Formula, Symmetry, System, Method, Density of states within about 0.2 eV of the Fermi level [states/eV per atom], Mean Fermi velocity [10⁵ m/s], Drude plasma energy (mean over directions) [eV], "Resistivity times mean free path, ρλ (mean over directions) [10⁻¹⁶ Ω m²]", Energy relative to the unstrained cell [meV/atom], "Mean in-plane stress, positive in tension [GPa]"
β-Sn, "I4₁/amd, no. 141", -2% biaxial strain parallel to (110), LDA, 0.478, 12.70, 9.442, 8.035, 7.880, -2.288